DFT results

Within r²SCAN+rVV10, trigonal Sb$_{4}$Te$_{2}$Se in #164 is found to have a ΔH$_{f}$ of -0.12 eV per atom.

GeSb2O5 in Cmc21 was studied in r²SCANh, where its ΔH$_{f}$ equals -1.50 eV per atom.

ZrNbSi2P5 in R3m was studied in r²SCAN+D4, where its ΔH$_{f}$ equals -0.60 eV per atom.

lithium zinc vanadate in R3 was studied in r²SCAN+U, where its ΔH$_{f}$ equals -2.26 eV per atom.

Within r²SCAN+rVV10, triclinic Sb$_{8}$O$_{8}$BrCl$_{3}$F$_{4}$ in #1 is found to have a ΔH$_{f}$ of -1.59 eV per atom.

Within r2SCAN, monoclinic KAsP$_{2}$O$_{7}$ in #15 (non-spin-polarized) is found to have a ΔH$_{f}$ of -2.11 eV per atom.

tetragonal ScGeTe in #129 was studied in r²SCAN+rVV10, where its ΔH$_{f}$ equals -0.89 eV per atom.

Within r2SCAN, tetragonal Ru$_{2}$OsGa$_{3}$Al$_{3}$ in #129 is found to have a ΔH$_{f}$ of -0.51 eV per atom.

PdPt2Se3 in P42/mbc was studied in HSE06, where its ΔH$_{f}$ equals -0.48 eV per atom.

rhombohedral TlSbTe$_{2}$ in #166 was studied in r²SCAN+rVV10, where its ΔH$_{f}$ equals -0.24 eV per atom.

Within r²SCAN+rVV10, orthorhombic BeCdAs$_{4}$ in #22 is found to have a ΔH$_{f}$ of -0.08 eV per atom.

orthorhombic Sr$_{4}$Dy$_{2}$NiAl$_{2}$O$_{11}$ in #71 was studied in r2SCAN, where its ΔH$_{f}$ equals -3.15 eV per atom.